DFT (r2SCAN) run on HfTiRh (I4mm) finished: resistivity times mean free path along worst axis = 19.2 ×10⁻¹⁶ Ω m²
DFT (r2SCAN) run on Eu1 La3 O14 Zr4 (R-3m, rhombohedral) finished: electron density of states mass = 7.1 m_e, effective density of conduction states at 300 K = 4.8e+20 per cm³, distance to the next conduction band of its spin = 3.42 eV, distance to the conduction bottom of the other spin = 3.47 eV, hole mass = 8.1 m_e, hole density of states mass = 7.3 m_e
DFT (r2SCAN) run on Ca4 Mg1 Pd5 (P4/mmm, tetragonal) finished: nearest neighbours (Mg–Pd) = 2.81 Å, nearest neighbours (Ca–Pd) = 3.01 Å
DFT (r2SCAN) run on Cu2 Pd2 Pt5 (C2/m, monoclinic) finished: volume = 14.4 Å³/atom
r²SCAN+U run on Co3 F5 O1 (P-1, triclinic) finished: magnetic moment = 0.11 μB/atom
r²SCAN+rVV10 shifted to the HSE06 gap run on Mo1 Se3 Te1 W1 (P3m1, trigonal) finished: refractive index at 589 nm (across c) = 4.63, refractive index at 589 nm (along c) = 3.58
r²SCAN+U+rVV10 run on Br8 Cu2 Mo1 Rb1 (P-1, triclinic) finished: volume = 30.0 Å³/atom
DFT (r2SCAN) run on Ni1 Ru1 Y2 (Fm-3m, cubic) finished: mean Bader charge (Y) = 1.51 e, mean Bader charge (Ni) = -1.15 e, mean Bader charge (Ru) = -1.87 e
DFT (r2SCAN) run on Cs3 H9 Mn2 (P6_3/mmc, hexagonal) finished: shear modulus = 6.6 GPa, Young's modulus = 16.9 GPa, Poisson ratio = 0.28, density = 3.13 g/cm³, hydrostatic bulk modulus = 12.6 GPa, universal anisotropy index = 0.17
DFT (r2SCAN) run on Ta2S3 (P21/m) finished: unscreened plasma energy of free electrons = 2.30 eV, least unscreened plasma energy over polarisations = 1.19 eV, sunlight absorbed by an opaque piece = 58 %, daylight through a 10 nm film = 43 %, mean interband ε2 from 800 to 2500 nm = 17
DFT (r2SCAN) run on B12 Ba1 La1 (Fm-3m, cubic) finished: states at the Fermi level per eV per atom of its element (Ba 5d) = 0.11, states at the Fermi level per eV per atom of its element (La 5d) = 0.30, states at the Fermi level per eV per atom of its element (La 4f) = 0.091, states at the Fermi level per eV per atom of its element (B 2p) = 0.041
DFT (r2SCAN) run on Li2 O1 Sb1 Sc1 (P4/mmm, tetragonal) finished: mean Bader charge (Li) = 0.88 e, mean Bader charge (Sc) = 1.73 e, mean Bader charge (Sb) = -1.91 e, mean Bader charge (O) = -1.58 e